Calculated properties

Q: What does DFT-HSE06 give for an O vacancy near the interface of HfO2/SiO2 on Si(001) (model 2) (1.6 Å into the amorphous SiO2 from interface 3, the second interface of SiO2 with HfO2, at a site bonded to 1 Hf + 2 Si, Fermi level at the VBM of Si, against O2 molecules) (remark: one site in one model; the defect moves or rebonds away from this site; not converged with the cell's size; not checked against measurements)?
A: The E^f (q = +2) is 6.24 eV.

Q: What does DLPNO-CCSD(T)/CBS//B3LYP-D4 plus ωB97M-V/SMD solvation give for the B(OH)2-OSi(OH)3 + HF reaction in water (B–O cleavage, borosilicate glass cluster model) (no explicit water beyond the model, etchant concentration 1 mol·L⁻¹, associative mechanism) (remark: this method missed its lab check; the change with temperature is unreliable)?
A: The log10 of the Eyring rate constant per bond (s⁻¹) at 80 °C and 1 M etchant is -4.6.

Q: What does a mean-field microkinetic model on RPBE//rev-vdW-DF2 (worse than guessing on published processes) give for thermal ALD of RuAl on Al/Ru-terminated RuAl(110) from Ru(tmm)(CO)3, then Al(CH3CH(CH2)CH3)3 (doses: 10 Pa for 2 s then 100 Pa for 10 s, with 5 s purges, tmm: trimethylenemethane) (remark: this model missed its lab check; the model has no sink for the precursor's carbon, so any that stays limits growth; no growth of RuAl, with solid C favoured; that may be false, as this functional puts deposition too far uphill)?
A: The net growth per cycle (GPC) of Al at 400 °C is 0.00 atoms/nm² and the net growth per cycle (GPC) of Ru at 400 °C is 0.00 atoms/nm².

Task: estimate the DFT-r2SCAN result for Sb in solid solution in niobium nitride (NbN) in P-6m2, hexagonal (element-rich limits at μi = μi(pure element) or where a vacancy formation energy reaches zero, other compounds neglected) (remark: this method missed its lab check).
Answer: equilibrium activation energy for diffusion by the Nb vacancy mechanism, relative to its most stable site (Nb-rich limit) 6.43 eV and activation energy for Nb-vacancy-mediated diffusion at equilibrium under N-rich conditions, referenced to the most stable site 3.78 eV

Q: What does DFT-PBEsol give for a free-standing (111) slab, 1.13 nm thick, of Pt in Fm-3m, cubic (5 atomic layers thick, top surface covered by an ordered nitrogen overlayer at 7.5 atoms nm⁻², T = 300 K, current ∥ [10-1]) (remark: not checked against measurements; the adsorbed layer is unstable against desorbing as molecules)?
A: The width-normalised Sharvin conductance GSh/W is 18.4 G₀/nm, the ballistic conductance per unit area is 1.26 ×10¹⁵ S/m², the (G_bal/A)/(G_bal/A)_bulk is 0.589, the relative conductivity σ/σ_bulk (constant-τ approximation, same τ for both) is 0.383 and the G_bal/G_bal,clean along the same crystal direction is 0.647.

Task: estimate the r2SCAN+rVV10//rev-vdW-DF2 result for the reaction Ir(MeCp)(chd)* → Ir(chd)* + (MeCp)* on Ir(111) precovered with 5.6 CO per nm² (1.61 nm² cell, chd: 1,3-cyclohexadiene) (remark: the same calculation in rev-vdW-DF2 missed its lab check on clean surfaces' barriers; DFT didn't follow the whole path).
Answer: reverse activation barrier from the separately adsorbed products 3.85 eV

Task: estimate the RPBE result for V at the Cu(111)/Ru(0001) coincidence interface (one solute per 0.72 nm² of interface, lattice-matched at 13:12 surface cells with a 16.1° twist, mismatch strain of -2.7% and -2.7% taken up by Ru) (remark: the same calculation in r2SCAN missed its lab check; an idealized interface, with no sites tried inside the Ru; the conductor would break within itself first).
Answer: Δ(2γ_int) per solute atom in the Rice-Wang model, solute on the Ru fracture surface (negative = embrittling) 0.39 eV

Task: estimate the DFT-r2SCAN result for a near-interface O vacancy in a-SiO2/β-Ga2O3(-201) (site with 3 Ga nearest neighbours, 1.7 Å into β-Ga2O3 from interface 2) (remark: one site in one model; a nearby site is lower; a lower state of another sort isn't counted; includes a wider rearrangement of the stack; not converged with the cell's size; the same calculation in HSE06 missed its lab check).
Answer: effective Hubbard correlation energy U of the defect at charge +1 -0.08 eV

Q: What does HSE06 on r2SCAN geometries give for an extra Sc atom in organosilicate glass (SiCOH) with two methyl groups to three Si (charge +1, Fermi level at mid-gap, mean over cells' lowest sites) (remark: not checked against measurements; the glass is a bond-switching model)?
A: The formation energy with μ_Sc set to the energy of an isolated Sc atom is -4.05 eV.

Task: estimate the DFT-r2SCAN result for a pair made of a Si monovacancy and an interstitial H atom in alpha-quartz SiO2 in P3221, trigonal (total magnetic moment 2 μB for q = +1 and 1 μB for q = 0) (remark: this method missed its lab check).
Answer: ε(+/0) − Ev 1.47 eV and Ec − ε(+/0) 5.13 eV

Task: estimate the DD-r2SCAN result for a pair made of a Sn substitutional on Ga and a Ga monovacancy in indium gallium zinc oxide (InGaZnO4) in P2/m, monoclinic (cation-ordered structure, total magnetic moment 2 μB for q = 0 and 1 μB for q = -1) (remark: one charge is never the lowest (negative U); the spin is unsure; such values missed their lab check).
Answer: vertical emission energy for radiative capture of an electron by the defect in charge state 0 0.99 eV, vertical photoionization energy for electron emission from charge state -1 3.39 eV, vertical emission energy for radiative capture of a hole by the defect in charge state -1 0.70 eV and vertical valence-band-to-defect transition energy, initial charge 0 3.09 eV

Q: What does RPBE give for the silicon adatom on the molybdenum/silicon-terminated (110) face of MoSi2 (C11b) (unreconstructed surface) (remark: not checked against measurements; this ideal face wouldn't be stable in equilibrium; may not be converged with the cell's size)?
A: The E_f^eff at 300 °C (relative to stoichiometric bulk) is -0.38 eV.